{"formula": "amorphous InGaZnO4", "case": "O atom (neighbours Ga at 1.84 Å (which has 3 O), In at 2.06 Å (5 O), In at 2.11 Å (6 O); 2.64 Å from the defect) at an O vacancy (charge +1; the missing O was bonded to 1 In, 2 Ga and 1 Zn; nearest metals Ga at 1.8 Å, Zn at 2.1 Å, In at 2.3 Å, Ga at 2.3 Å and Ga at 3.4 Å)", "xc": "HSE06 on r2SCAN geometries", "remark": "a learned potential made the glass; it may ionize in a larger cell; this form is never the stable one in HSE06", "l = 0 component of the spin population in the atom's PAW augmentation sphere [electrons]": 0.006, "p component of the local spin magnetization in the PAW sphere [electrons]": 0.043}
{"formula": "isolated Sr⁰–Pb⁰ atom pair", "case": "lowest electronic state found, spin-unrestricted", "xc": "scalar-relativistic r2SCAN", "total spin squared ⟨S²⟩ at an interatomic distance of 2.4 Å": 2.49, "total spin squared ⟨S²⟩ at an interatomic distance of 2.6 Å": 2.48, "total spin squared ⟨S²⟩ at an interatomic distance of 2.8 Å": 2.49}
{"formula": "gas-phase reaction Mo(C6H6)(CO)3 → Mo(CO)3 + C6H6", "xc": "a collision-limit estimate on ωB97M-V//PBE0-D3(BJ) with Lindemann falloff", "remark": "not checked against measurements", "log10 of the upper-bound first-order rate constant (s⁻¹) at 300 °C under 100 Pa of N2": -5.0}
{"formula": "splitting of chemisorbed CH3NH2 into adsorbed CH3NH and a hydrogen adatom on Si-terminated Mo3Si(110)", "xc": "RPBE//rev-vdW-DF2", "remark": "not checked against measurements", "reaction energy relative to isolated adsorbed species, without coadsorbate interactions [eV]": 0.28}
{"formula": "alpha-Al2O3", "sg": "R-3c", "case": "Mg on Al's site next to interstitial H, charge +2, spin 1, about C1 symmetry, nucleus: O with 4 Al at 1.88 to 2.03 Å, 4.47 Å from the atom with the most spin", "xc": "PBEsol on HSE06 geometries", "¹⁷O hyperfine coupling (A_xx + A_yy + A_zz)/3 [MHz]": -7.44, "anisotropic part b of the ¹⁷O hyperfine interaction (A∥ = a_iso + 2b) [MHz]": -15.1, "¹⁷O quadrupole coupling constant [MHz]": -1.41, "Voronoi atomic spin population ρ [electrons]": 0.187}
{"formula": "unimolecular decomposition of TaO2H(g) to Ta(O)H(g) and O(g)", "xc": "PBE0-D3(BJ)//ωB97X-D3(BJ)", "remark": "not checked against measurements; a ground state's spin is unsure", "dissociation energy at 0 K [eV]": 7.03}
{"formula": "otherwise H-covered 4H-SiC(000-1)", "case": "reaction C2H5* → H* + C2H4(g) (β-hydride elimination; the group's β H atom goes to the C atom that bore the alkyl) at two neighbouring top atoms (C-C2H5 and C-H), 0.98 nm² cell", "xc": "transition-state theory on ωB97M-V//r2SCAN+rVV10", "remark": "not checked against measurements; a lower path may exist", "decadic logarithm of the kinetic constant for passing over the barrier, k in s⁻¹, at 1100 °C": -0.9, "decadic logarithm of the kinetic constant for passing over the barrier, k in s⁻¹, at 1350 °C": 1.5, "decadic logarithm of the kinetic constant for passing over the barrier, k in s⁻¹, at 1600 °C": 3.4}
{"formula": "CHF3 adsorbed on bare β-Si3N4(0001)", "case": "coverage 0.67 per nm², intact", "xc": "HSE06-D3//r2SCAN+rVV10", "remark": "not checked against measurements; the surface is metastable, as it has a lower form; at best metastable, as a reacted form is lower in r2SCAN+rVV10", "adsorption energy (negative if bound) [eV]": -0.77}
{"formula": "pristine Rh(111)", "case": "ordered monolayer of the thiol C4H10S (R-SH → RS* + ½ H2, R = butyl), 5.36 molecules per nm², 1 per cell", "xc": "rev-vdW-DF2", "remark": "this kind of calculation missed its lab check; such tilts were far too large", "chain tilt with respect to the substrate normal [deg]": 2}
{"formula": "non-crystalline In–Ga–Zn oxide with [In]:[Ga]:[Zn] = 2:1:1", "case": "O atom (bonded to 1 In, 1 Ga and 1 Zn; 2.79 Å from the defect) at an O vacancy holding one H (charge -1; as H on metal; the missing O was bonded to 2 In and 1 Ga; nearest metals Ga at 1.5 Å, In at 1.7 Å, In at 2.3 Å, Ga at 3.8 Å and In at 3.9 Å)", "xc": "r²SCAN", "remark": "not checked against measurements; a learned potential made the glass; metals trap two of the electrons, and in HSE06 such forms are almost never as stable as charge +1; without the cell's charged background, about 0.2 eV higher per unit of positive charge; with the core hole its sign may differ", "initial-state O 1s core-level binding energy shift relative to the O average in the defect-free film [eV]": -0.14, "ΔE_B(O 1s, initial state) with respect to the same site in the defect-free cell [eV]": -0.04}
{"formula": "Dy-doped polar orthorhombic ZrO2 (Pca2₁) with Dy on 6.25% of cation sites and charge-compensating vacancies on 1.56% of O sites", "case": "stress-free, one quasi-random Zr30Dy2O63 cell, lowest unconstrained path found for polarization reversal in 32 formula units", "xc": "HSE06 on r2SCAN+rVV10 geometries", "remark": "4f levels left out", "theoretical VBM–CBM gap (at the transition state) [eV]": 5.2}
{"formula": "isolated As⁰–Cs⁰ atom pair", "case": "lowest electronic state found, spin-unrestricted", "xc": "scalar-relativistic r2SCAN", "number of spin-up minus spin-down electrons with the atoms 2.4 Å apart": 0.00, "number of spin-up minus spin-down electrons with the atoms 2.6 Å apart": 2, "number of spin-up minus spin-down electrons with the atoms 2.8 Å apart": 2}
{"formula": "rhombohedral BaTiO3", "case": "Ar_{i} defect, with the pure elements as reservoirs", "xc": "r2SCAN with HSE06 band edges", "remark": "a lower state may be missing; the guest may have taken a host atom's site; not checked against measurements", "defect formation enthalpy with the Fermi energy at midgap [eV]": 7.09, "equilibrium charge state for a mid-gap Fermi level [e]": 2}
{"formula": "Si", "case": "(Ga_{Si} + Na_{i}) complex, charge 0, atom: Si with 3 Si at 2.34 to 2.42 Å, 1 Ga at 2.47 Å and 1 Na at 2.76 Å, 2.5 Å from the defect", "xc": "PBEsol ΔSCF on r2SCAN geometries", "remark": "such values missed their lab check; one k-point can split like atoms by about 0.3 eV; the frozen core may make Si's shifts 10 to 20% too large", "E_B(Si 2p) − E_B(Si 2p, perfect crystal) [eV]": -0.28}
{"formula": "the gas-phase reaction NiF2 → NiF + F", "xc": "r2SCAN+rVV10//PBE0-D3(BJ)", "enthalpy change for the reaction at 298 K [kJ mol⁻¹]": 519.9}
{"formula": "a free-standing (-111) film of 5 cation layers cut from monoclinic (P21/c) Hf0.5Zr0.5O2", "case": "Hf and Zr in alternate planes, with 1 HF taken up on each face per 44 Å² cell", "xc": "r2SCAN+rVV10", "remark": "not checked against measurements; sensitive to the arrangement of H", "average cation Bader charge in cation layer 1 (counted from the surface with the higher vacuum level) [e]": 2.66, "average cation Bader charge in cation layer 2 (counted from the surface with the higher vacuum level) [e]": 2.67, "average cation Bader charge in cation layer 3 (counted from the surface with the higher vacuum level) [e]": 2.66, "average cation Bader charge in cation layer 4 (counted from the surface with the higher vacuum level) [e]": 2.67, "average cation Bader charge in cation layer 5 (counted from the surface with the higher vacuum level) [e]": 2.66}
{"formula": "densified amorphous SiO2", "case": "one N2 molecule, at one cell's bottleneck, in a ring of 7 Si and 7 O atoms, centred 1.85 Å from the nearest atom of the undisturbed glass, closest contact N to O 2.38 Å, at the transition state", "xc": "r2SCAN+rVV10", "remark": "the glass is a bond-switching model", "harmonic wavenumber ν̃ of the highest-frequency guest mode in a rigid glass matrix [cm-1]": 2480, "2nd highest harmonic frequency of the guest (host atoms fixed) [cm-1]": 350, "rigid-host harmonic frequency ω of guest mode 3 (in descending order of frequency) [cm-1]": 320, "4th highest harmonic vibrational wavenumber of the guest in the rigid glass [cm-1]": 260, "5th highest harmonic vibrational wavenumber of the guest in the rigid glass [cm-1]": 240}
{"formula": "amorphous In-Ga-Zn oxide (In:Ga:Zn = 10:1:1)", "case": "O atom (bonded to 2 In and 1 Zn; 2.87 Å from the defect) at an O vacancy (charge 0; the missing O was bonded to 3 In; nearest metals In at 2.0 Å, In at 2.1 Å, In at 2.3 Å, In at 2.9 Å and Zn at 3.2 Å)", "xc": "HSE06 on r2SCAN geometries", "remark": "such values missed their lab check; a learned potential made the glass; it may ionize in a larger cell", "NQCC C_Q for ¹⁷O [MHz]": 4.92}
{"formula": "monoclinic HfO2", "case": "Co_{Hf} defect, charge 0, spin 5/2, about C1 symmetry, nucleus: O with 1 Co at 2.11 Å and 3 Hf at 2.14 to 2.26 Å, 2.11 Å from the atom with the most spin", "xc": "DD-PBE0 on HSE06 geometries", "remark": "a lower, rearranged state exists", "¹⁷O hyperfine coupling (A_xx + A_yy + A_zz)/3 [MHz]": -8.60, "anisotropic part b of the ¹⁷O hyperfine interaction (A∥ = a_iso + 2b) [MHz]": -3.31, "¹⁷O quadrupole coupling constant [MHz]": -1.57, "Voronoi atomic spin population ρ [electrons]": 0.112}
{"formula": "interstitial H at the coincidence interface of NiAl(110) with Si-terminated 3C-SiC(111)", "case": "one solute atom per 1.16 nm², matched at 10:14 surface cells, rotated by 10.9°, SiC strained by 1.4% and -0.6%", "xc": "r²SCAN", "remark": "this method missed its lab check; an idealized interface, with no sites tried inside the SiC", "ΔW_sep per solute atom (Rice-Wang), solute on the NiAl fracture surface, negative for embrittlement [eV]": -0.56, "solute effect on work of separation, ΔW_sep per unit area, solute on the NiAl cleavage surface [J m⁻²]": -0.08}
{"formula": "the aqueous cleavage of the Ti-O bond of Ti(OH)3-OTi(OH)3 (a cluster model of TiO2) by HF", "case": "3 further explicit waters, etchant at 1 mol/L, a path on which the metal first binds the new group", "xc": "r2SCAN-D4/SMD//B3LYP-D4", "remark": "this method missed its lab check; the change with temperature is unreliable; the metal has fewer neighbors than in many solids, so may react far more easily than its film; the metal may hold too few waters; ωB97M-V's barriers on metals are below measured ones; forms with a further bridge, which can be much lower, were left out", "log10 of the per-bond transition state theory rate in s⁻¹ at 80 °C in 1 M etchant": 6.4}
{"formula": "OH⁻-induced splitting of GeH(SiH3)F-SiH3 (SiGe model cluster) at its Ge–Si bond under aqueous conditions", "case": "3 further explicit waters, etchant at 1 mol/L, associative path", "xc": "PBE0-D3(BJ)/SMD//B3LYP-D4", "remark": "this method missed its lab check; the change with temperature is unreliable; rough, as its top isn't a saddle; a lower path may exist; ωB97M-V's barriers for Ge and SiGe are far above those from measured etch rates", "log10 of the per-bond transition state theory rate in s⁻¹ at 80 °C in 1 M etchant": -11.8}
{"formula": "O vacancy decorated with 2 H atoms near the amorphous HfO2/amorphous InGaZn4O7 interface", "case": "6.7 Å into the amorphous InGaZn4O7 from interface 1", "xc": "r²SCAN", "remark": "one site in one model; the passivant doesn't stay bonded at the defect; this method missed its lab check", "O-H bond length, charge state +4 [Å]": 0.980, "harmonic O-H bond-stretching frequency, q = +4 [cm-1]": 3463, "anharmonically corrected O-H stretching frequency, q = +4 [cm-1]": 3215, "harmonic O-D bond-stretching wavenumber, charge state q = +4 [cm-1]": 2521, "anharmonic O-D LVM wavenumber, q = +4 [cm-1]": 2390}
{"formula": "rutile TiO2 supercell (8 formula units) with 2 V substituting for Ti and 2 N for O", "case": "lowest arrangement found, stress-free, space group P1", "xc": "DFT-LDA", "remark": "not checked against measurements", "theoretical VBM–CBM gap [eV]": 1.3}
{"formula": "clean (100) surface of TiN", "case": "S atom (bonded to 3 O and C) of intact adsorbed MeSO3H, coverage 0.86 per nm²", "xc": "PBEsol ΔSCF on r2SCAN+rVV10 geometries", "remark": "not checked against measurements; at best metastable, as a reacted form is lower", "core-level S 2p3/2 binding-energy shift (relative to S bonded to 3 O and C in gaseous MeSO3H, after adding the adsorbate-free surface's work function) [eV]": -2.28}
{"formula": "aluminum nitride (AlN)", "case": "V_{Al} defect, charge -2, spin 1/2, about Cs symmetry, nucleus: Al with 4 N at 1.86 to 1.90 Å, 1.88 Å from the atom with the most spin", "xc": "HSE", "quadrupole coupling constant C_Q(²⁷Al) [MHz]": -5.00, "asymmetry parameter η": 0.63, "Voronoi atomic spin population ρ [electrons]": 0.003, "local s-channel spin population (PAW-sphere projection) [electrons]": -0.003, "integrated p spin density inside the atomic PAW sphere [electrons]": -0.005, "d-orbital spin population in the atom's PAW sphere [electrons]": 0.005}
{"formula": "gaseous MoOCl(NH2)", "case": "name: amidochlorooxomolybdenum", "xc": "PBE0-D3(BJ)//ωB97X-D3(BJ)", "remark": "not checked against measurements; a ground state's spin is unsure", "first vertical ionization energy [eV]": 8.45, "adiabatic ionization energy [eV]": 8.06, "VEA [eV]": 1.15, "adiabatic electron affinity (AEA) [eV]": 1.37}
{"formula": "clean (110) surface of RuAl", "case": "surface Ru atom (bonded to 6 Al and 4 Ru, and to Ti of the adsorbate; 0.1 Å below the adsorbate-free surface's top heavy atom) beside intact adsorbed TiBr4, coverage 1.00 per nm²", "xc": "r2SCAN on r2SCAN+rVV10 geometries", "remark": "partly dissociated, with a bond stretched by over 18%; at best metastable, as a reacted form is lower", "Bader effective charge of ruthenium in the ground state [e]": -1.89, "Bader charge on Ru in the core-hole state, including the charge of the hole [e]": -1.81}
{"formula": "CH3C(O)NCH2 adsorbed on the Cu (111) facet", "xc": "r2SCAN+rVV10//rev-vdW-DF2", "remark": "the same calculation in rev-vdW-DF2 missed its lab check on binding energies", "Gibbs adsorption energy within the harmonic approximation at 200 °C and 10 Pa [eV]": -0.36, "Gibbs adsorption energy within the harmonic approximation at 300 °C and 10 Pa [eV]": -0.07, "Gibbs adsorption energy within the harmonic approximation at 400 °C and 10 Pa [eV]": 0.22}
{"formula": "ordered GeSe0.75S0.25", "sg": "No. 2", "case": "C_{Ge} defect, an ordered alloy, on the 2i site with 3 Se neighbours at a mean 2.55 Å", "xc": "r2SCAN+rVV10", "closest carbon–selenium distance, charge state +2 [Å]": 1.86, "C displacement from the ideal lattice site, charge state +2 [Å]": 1.22, "closest carbon–selenium distance, charge state +1 [Å]": 1.91, "C displacement from the ideal lattice site, charge state +1 [Å]": 1.04, "closest carbon–selenium distance, charge state 0 [Å]": 2.01, "C displacement from the ideal lattice site, charge state 0 [Å]": 0.61}
{"formula": "C2H5* → CH3CH* + H* on Al/Sc-terminated Al3Sc(111)", "xc": "harmonic transition-state theory on rev-vdW-DF2", "remark": "this method missed its lab check on barriers", "log10 k_f(200 °C) in s⁻¹": 4.8, "log10 k_f(300 °C) in s⁻¹": 6.2, "log10 k_f(400 °C) in s⁻¹": 7.3, "base-10 logarithm of the per-site reverse rate constant in s⁻¹ at 300 °C and unit coverages": 2.4}
{"formula": "GaP", "sg": "F-43m", "case": "Be on Ga's site at the intrinsic stacking fault on (111), charge -1, relative to its site in the bulk on the polar fault's lower-energy side", "xc": "HSE06 on r2SCAN geometries (VASP)", "remark": "not checked against measurements; uncertain by about 0.005 eV from the potential step across the fault", "site energy at 0.4 Å from the fault center toward the cation face (hexagonal stacking) [eV]": 0.039, "site energy at 2.8 Å from the fault center toward the anion face (hexagonal stacking) [eV]": 0.028, "site energy at 5.9 Å from the fault center toward the anion face (cubic stacking) [eV]": 0.002}